## intermetallic TaFeRuAl [No. 216]
r²SCAN results
enthalpy of formation: -0.5 eV/atom

## intermetallic ScMg$_2$Al [No. 225]
r²SCAN results
enthalpy of formation: 0.0 eV/atom

## ZrIBr [No. 166]
r2SCAN+rVV10 results
enthalpy of formation: -1.2 eV/atom

## rubidium radium niobium oxide RbRa$_2$Nb$_3$O$_{10}$ [No. 1]
HSE06 results
enthalpy of formation: -2.8 eV/atom

## TlGeBr$_3$ [No. 160]
r2SCAN+rVV10 results
enthalpy of formation: -0.7 eV/atom

## EuB$_2$O$_3$F$_2$ [No. 31]
r²SCAN results
enthalpy of formation: -3.1 eV/atom

## PdGeI6 [R3]
rev-vdW-DF2 results
enthalpy of formation: -0.2 eV/atom

## Cu2CdHfTe4 [P-42m]
r²SCAN results
enthalpy of formation: -0.5 eV/atom

## TiCuAu [Imm2]
r²SCAN results
enthalpy of formation: -0.3 eV/atom

## sodium iridium palladium boride Na$_4$Ir$_5$Pd$_3$B$_8$ [No. 3]
r²SCAN results
enthalpy of formation: -0.3 eV/atom

## Ba3MnFeO5(OH)2 [P1]
r2SCAN+rVV10 results
enthalpy of formation: -2.3 eV/atom

## SrPb$_3$Mn$_4$O$_{16}$B$_4$ [No. 6]
r2SCAN+U results
enthalpy of formation: -2.3 eV/atom

## intermetallic Cs$_2$Mn$_3$Ag$_{14}$ [No. 166]
r²SCAN results
enthalpy of formation: 0.1 eV/atom

## thallium rhenium oxide TlReO$_4$ [No. 88]
r2SCAN+rVV10 results
enthalpy of formation: -1.7 eV/atom

## intermetallic Ru$_2$FeGa [No. 123]
r²SCAN results
enthalpy of formation: -0.2 eV/atom

## lithium strontium germanide LiSrGe$_2$ [No. 62]
GGA-PBE results
enthalpy of formation: -0.5 eV/atom

## sodium scandium bromide NaScBr$_4$ [No. 15]
r²SCAN results
enthalpy of formation: -1.9 eV/atom

## vanadium oxide V$_3$O$_5$ [No. 63]
GGA-PBE results
enthalpy of formation: -2.3 eV/atom
experiment: V3O5 (P2/c): formation enthalpy = -1933 kJ/mol, or -2.5043 eV/atom (298 K)

## lithium cobalt iron oxide Li$_3$Co$_2$Fe$_2$O$_8$ [No. 12]
r2SCAN+U results
enthalpy of formation: -1.6 eV/atom

## barium gold arsenide Ba$_2$AuAs [No. 63]
r²SCAN results
enthalpy of formation: -1.0 eV/atom

## intermetallic HfTiNb$_2$Ru$_4$ [No. 123]
GGA-PBE results
enthalpy of formation: -0.5 eV/atom

## sodium magnesium chloride Na$_2$MgCl$_4$ [No. 122]
r2SCAN+rVV10 results
enthalpy of formation: -2.1 eV/atom

## lithium vanadium oxide LiV$_3$O$_6$ [No. 1]
r2SCAN+U results
enthalpy of formation: -2.5 eV/atom

## cesium sodium copper sulfide CsNaCu$_6$S$_4$ [No. 12]
r²SCAN results
enthalpy of formation: -0.5 eV/atom